Task: estimate the HSE06 result for interstitial Ge (Ge_{i}) in Si (elemental silicon) (charge +1, spin 1/2, about C3v symmetry, nucleus: Si with 4 Si at 2.35 to 2.41 Å, 2.97 Å from the atom with the most spin, mean of 3 alike) (remark: this charge is never the stable one; probably depends on the cell's size).
Answer: Voronoi atomic spin population ρ 0.017 electrons, s contribution to the site's PAW-sphere spin magnetisation 0.002 electrons and d-projected spin magnetization within the atom's PAW sphere 0.003 electrons